Calculated properties

Crystal  Symmetry  Functional  Result
Zr6CuBi2  P-62m  DFT-r2SCAN  resistivity at 300 K (a) 140 μΩ cm; resistivity at 300 K (c) 29 μΩ cm
Zr3PtCu2Al3  P-62m  PBEsol+SOC  resistivity at 300 K (a) 69 μΩ cm; resistivity at 300 K (c) 45 μΩ cm
GdTl3  Pm-3m  DFT-PBEsol  resistivity at 300 K (a) 20 μΩ cm; resistivity at 300 K (b) 19 μΩ cm; resistivity at 300 K (c) 19 μΩ cm
HfTi2N  Cmmm  DFT-r2SCAN  resistivity at 300 K (a) 30 μΩ cm; resistivity at 300 K (b) 19 μΩ cm; resistivity at 300 K (c) 18 μΩ cm